Calculated properties

Compound, Space group, Theory, ρ_calc [g/cm³], Average distance from each atom to its closest neighbor [Å], Lattice parameter along the a axis [Å], Average distance from the Mg site to its 12 nearest neighbors [Å]
cubic Ti3MgC, Pm-3m, r²SCAN, 3.892, 2.301, 4.250, 3.005